Computed values

| Compound | Space group | System | Theory | Specific surface energy [J/m2] |
|---|---|---|---|---|
| AgCu3O2 | R-3m | (0001) surface, 12.3 Å film | MACE-MPA-0 (machine-learned potential) | 0.3 |